First-principles data

At the PBE level, K2Au (Fm-3m) (wavelength: 633, thickness: 10) shows a minimum plasma frequency over polarization directions of 2.36 eV, a spectral width of the transparent region above the lowest plasmon frequency of 0.50 eV, a R(633 nm) of 49 %, a plasmonic figure of merit −ε′/ε″ at 633 nm of 0.77, a lightness index L* of 67 and an a* value of 2.